compound  symmetry  theory  result
Ba₂CuAu₃Ge₄  P4̄m2, no. 115  r2SCAN  elastic tensor component C11 117 GPa; elastic tensor component C12 44.9 GPa; elastic tensor component C13 59.3 GPa; elastic tensor component C33 108 GPa; elastic tensor component C44 34.9 GPa; elastic tensor component C66 26.9 GPa
Co8O2(AsO6)(AsO4)2  C2/m  r2SCAN+U  elastic tensor component C11 216 GPa; elastic tensor component C12 97.1 GPa; elastic tensor component C13 98.6 GPa; elastic tensor component C22 198 GPa; elastic tensor component C23 94.2 GPa; elastic tensor component C33 230 GPa